## CaLa5Sn3 (P6_3/mcm, #193)
r²SCAN results
electronic density of states at the Fermi level N(E_F): 0.56 per eV per atom

## Y3Ir2Ge2 (Pbcm, #57)
r²SCAN results
Ge 4p orbital occupancy per atom: 3.1
occupied Ge 4p band center relative to the Fermi level: -3.29 eV

## LuBiCl6 (C2, #5)
r²SCAN+rVV10 shifted to the HSE06 gap results
photon energy at which the direct absorption coefficient reaches 1 μm⁻¹: 5.05 eV
computed blueshift of the absorption onset from the bandgap: 0.04 eV
photon energy at which the direct absorption coefficient reaches 10 μm⁻¹: 5.10 eV
direct-transition absorption coefficient α(589 nm): 0.00 per μm
ideal solar cell efficiency for a 0.5 μm thick absorber with direct absorption only: 0.0 %

## CaPd5Ga7 (Imm2, #44)
r²SCAN results
electronic density of states at the Fermi level N(E_F): 0.36 per eV per atom

## AgCuSnTe3 (P2_1/m, #11)
r²SCAN+rVV10 results
elastic modulus c44: 8.5 GPa
elastic modulus c55: 4.0 GPa
elastic modulus c66: 27.2 GPa
elastic modulus c15: -3.6 GPa
elastic modulus c25: 4.4 GPa
elastic modulus c35: -8.3 GPa

## SrCa8As6 (R-3)
r²SCAN+rVV10 results
valence-band separation E_v1 − E_v2: 0.33 eV

## (C6H6O2)(C10H2N4) (P-1, #2)
r²SCAN+rVV10 results
electric field gradient V_zz at O: 14.9 ×10²¹ V/m²
asymmetry parameter of the electric field gradient at O: 0.75
O quadrupolar coupling constant C_Q (absolute value): 9.21 MHz
highest pure quadrupole resonance frequency of oxygen: 2.54 MHz

## La2Rh5C3 (P4/mbm, #127)
r²SCAN results
mean imaginary part of the interband dielectric function from 800 to 2500 nm: 32

## LiAgBr2 (P-4m2, #115)
r²SCAN+rVV10 results
valence-band separation E_v1 − E_v2: 0.00 eV

## Sc8RuCu2 (C2/m, #12)
r²SCAN results
heat of formation: -0.26 eV per atom

## VCrAs4 (Cm, #8)
r²SCAN results
Cr quadrupolar coupling constant C_Q (absolute value): 9.16 MHz
highest pure quadrupole resonance frequency of chromium: 4.65 MHz

## CuInHfSe3 (Cmcm)
r²SCAN results
Se 4p orbital occupancy per atom: 4.6
VBM-referenced center of mass of the occupied Se 4p partial DOS: -3.39 eV

## Ra3SrTe4 (Cmmm)
r²SCAN shifted to the HSE06 gap with spin–orbit coupling results
computed blueshift of the absorption onset from the bandgap: 0.26 eV
photon energy at which the direct absorption coefficient reaches 10 μm⁻¹: 3.22 eV
direct-transition absorption coefficient α(589 nm): 0.00 per μm
ideal solar cell efficiency for a 0.5 μm thick absorber with direct absorption only: 12.8 %

## LaYAsSe (R3m, #160)
r²SCAN+rVV10 results
La 5d orbital occupancy per atom: 2.1
La 4f orbital occupancy per atom: 0.2
occupied La 4f band center relative to the Fermi level: -2.43 eV
Y 4d orbital occupancy per atom: 2.0
As 4s orbital occupancy per atom: 1.5
occupied As 4s band center relative to the Fermi level: -10.99 eV

## Zn2SnTe4 (P-42m, #111)
r²SCAN+rVV10 results
real part ε_1 of the complex permittivity for 633 nm light: 11
ε_2 at 633 nm: 4.1

## TlNbWO6 (Imma, #74)
r²SCAN results
avg. Bader vol. (Tl): 33.8 Å^3
avg. Bader vol. (Nb): 8.8 Å^3
avg. Bader vol. (W): 8.5 Å^3
avg. Bader vol. (O): 14.6 Å^3